First-principles data

At the r²SCAN+rVV10 level, the etch step (*Si)SiF3 + HCl(g) → *SiH + SiClF3(g) (HCl breaking the last Si-Si back bond; once the site has reacted with 2 HF) on Si(111), with one H on each top Si atom (1.15 nm² cell) (remark: other bonds change too; the product probably lies well above its usual form) shows an equilibrium length of the newly formed Si-H bond in the optimized product structure of 1.51 Å.